amorphous Ga-Zn oxide (Ga:Zn = 1:2), Zn atom (neighbours O at 1.90 and 1.93 Å; nearest metal Zn at 2.59 Å; 2.83 Å from the defect) at an O vacancy holding one H (charge 0; as H on metal; the missing O was bonded to 1 Ga and 3 Zn; nearest metals Ga at 2.0 Å, Zn at 2.0 Å, Zn at 2.5 Å, Zn at 2.5 Å and Zn at 2.8 Å); DFT-r2SCAN (remark: a learned potential made the glass; this form is never the stable one in HSE06); s contribution to the local spin moment in the PAW sphere 0.078 electrons; n_p↑ − n_p↓ within the atomic PAW sphere 0.057 electrons; d spin density integrated over the atom's PAW sphere 0.008 electrons
the reaction CHC(O)CO* → CHCO* + CO* on Ir(100); harmonic transition-state theory on rev-vdW-DF2 (remark: this method missed its lab check on barriers); log10 k_fwd (s⁻¹) at 200 °C 12.5; log10 k_fwd (s⁻¹) at 300 °C 12.6; log10 k_fwd (s⁻¹) at 400 °C 12.7; log10 k_b (s⁻¹ per site, unit coverages) at 300 °C -1.3
ZnTe (F-43m) with Sb on 6.25% of the Te sites (1.1×10²¹ cm⁻³), periodic array of neutral dopants, at the undoped r2SCAN+rVV10 lattice, no spin-orbit coupling; DFT-r2SCAN (remark: not checked against measurements); Fermi level position below the valence band maximum 0.203 eV; Fermi level position below the conduction band minimum 1.951 eV
InGaZnO₄ (indium gallium zinc oxide) (P2/m), nearest-neighbor W_In–Li_Zn pair, Ga and Zn ordered in rows, charge +1, spin 1/2, on the In site with 6 O at a mean 2.19 Å, about C1 symmetry, nucleus: O with 1 W at 2.04 Å, 1 Zn at 2.05 Å and 2 In at 2.19 to 2.24 Å, 2.04 Å from the atom with the most spin; DFT-HSE06 (remark: sensitive to the k-mesh); N_p↑ − N_p↓ in the atom's PAW sphere 0.011 electrons
substitutional Pd impurity at a lattice site 5.2 Å beneath the (110) surface of Rh; r2SCAN+rVV10 on rescaled rev-vdW-DF2 geometries (remark: the same calculation in rev-vdW-DF2 missed its lab check on pure metals); ΔE_sub (Pd from Pd(s), Rh to Rh(s)) 0.29 eV
α-cristobalite SiO₂ (101) with silanol number α_OH = 4.9 nm⁻² (single silanols), C atom (in C12H14O3Y; bonded to H, 2 C and Y; one of 6 alike) of the adsorbed product of the step O-Y(MeCp)2* + O3 → O-Y(MeCp)(MeCpO3)* (earlier: Y(MeCp)3 binds at O-H and loses MeCp as MeCpH), θ = 0.61 nm⁻²; r2SCAN ΔSCF on r2SCAN+rVV10 geometries (remark: its lab check passed, but had no case like this; the product may have lower forms); C 1s binding energy (referenced to the vacuum level of the adsorbate-free surface, calibrated to one measured line) 289.13 eV
NH₂/NH-terminated β-Si₃N₄(0001) (6.0 NH₂/nm², 6.0 NH/nm²), etch step (*N)2(*NH)SiH + HCl(g) → (*N)2(*NH)SiCl + H2(g) (HCl replacing H), 1.50 nm² supercell; transition-state theory on RPBE//r2SCAN+rVV10 (remark: r2SCAN+rVV10 missed its lab check on barriers; a higher saddle may lie on the way); log10 of the reaction rate per free site in s⁻¹ from the gas phase at 1 Torr and 250 °C -9.9; log10 of the reaction rate per free site in s⁻¹ from the gas phase at 1 Torr and 600 °C -4.6
TiN (titanium nitride) (Fm3̄m), (100) cleavage with Ni replacing Ti atoms at the fracture plane, Ni sheet, 2.79 per nm² or 1 per 4 primitive cells of the plane, charge-balanced cell, separation between atomic planes 2.12 Å apart, outermost atoms Ti and N on either side; DFT-r2SCAN (remark: not checked against measurements); change in rigid work of separation per Ni atom relative to the pure crystal -0.14 eV; theoretical cohesive strength for rigid-block separation 30.4 GPa; relative change in peak traction with respect to the pure crystal -5.0 %